Sn2Ge3Se5 (space group R-3m, rhombohedral)
functional: r2SCAN+rVV10
enthalpy of formation: -0.26 eV/atom

C10H4As2S2 (space group P21/c, monoclinic)
functional: rVV10
enthalpy of formation: 0.29 eV/atom

MnAl6Sn2 (space group P-62m, hexagonal)
functional: WC
magnetic moment: 0.05 μB/atom

V3NiO8 (space group Cm)
functional: DFT-LDA
magnetic moment: 0.18 μB/atom

IrIn4 (space group Im-3m, cubic), constrained to the FeIn4 lattice
functional: hybrid DFT (HSE06)
mean density of states in a window of roughly ±0.2 eV centred on E_F: 0.599 states/eV per atom

Cd2HfTiO6 (space group R3, rhombohedral), +3% [0001] uniaxial strain, lateral dimensions fixed
functional: hybrid DFT (HSE06)
theoretical direct band gap: 4.503 eV
energy relative to the unstrained structure: 6.375 meV per atom
uniaxial stress (+ tensile, − compressive): 5.796 GPa

CaBeNH (space group P3m1)
functional: r2SCAN+SOC
CBM effective mass: 0.62 m_e

Zr2SnSiO8 (space group Imm2, orthorhombic)
functional: rigid-ion Morse (force field)
remark: without LO-TO splitting
top zone-centre optical mode: 1008 1/cm

ZrTiO4 (space group Pmmm, orthorhombic), uniaxially strained by -1.2% along [010]
functional: rSCAN
directionally averaged hole effective mass (harmonic mean): 2.138 m_e

Pt5InAl4 (space group P4/mmm, tetragonal)
functional: DFT (r2SCAN)
ρ_calc: 13.16 g/cm³
⟨d_NN⟩: 2.645 Å
a-axis lattice constant: 3.146 Å
unit-cell edge length c: 15.28 Å
avg. 1NN shell distance (Pt site): 2.781 Å

Sr2AuO2I (space group R-3m, rhombohedral)
functional: MACE-MPA-0 (machine-learned potential)
mean atomic volume: 25.6 Å³ per atom

BaAgAlGa2 (space group Imm2, orthorhombic)
functional: SevenNet-l3i5 (machine-learned potential)
mean atomic volume: 23.4 Å³ per atom